Calculated properties

At the r2SCAN level, hexagonal DyCo4B (space group P6/mmm) shows a volume per atom of 12.2 Å3/atom.
At the r2SCAN level, monoclinic Y3CuAl3 (space group C2/m) shows a volume per atom of 22.8 Å3/atom.
According to r2SCAN, Cu2RhGa (space group P4/mmm) has a volume per atom of 12.7 Å3/atom.
According to r2SCAN, tetragonal WFe4Pt5 (space group P4/mmm) has a volume per atom of 14.2 Å3/atom.